First-principles data

With r²SCAN+rVV10, we obtain for C18H14O in No. 2 a V/N of 9 Å³ per atom.